We ran rev-vdW-DF2 on a two-dimensional structure of tetragonal iron monoselenide (FeSe) (P4/nmm) (2L) (remark: doubtful) and found that its D(E) averaged from about 0.2 eV below to about 0.2 eV above EF is 0.727 states/eV per atom.